[r2SCAN+SOC] Ti7P3 [P63mc, No. 186] (remark: doubtful: it includes the strain energy of another functional's geometry): formation energy from the elements = -1.01 eV atom⁻¹
[rev-vdW-DF2] ScCl3 [P21/c], at 8 GPa: hole effective mass mh* harmonically averaged over directions = 0.884 m_0
[rVV10] Zr2Sn3Se10 [C2/m]: theoretical bandgap energy = 0.25 eV
[DFT-PBEsol] CsMnC3N3 [Fm-3m]: average volume per atom = 15.5 Å^3/atom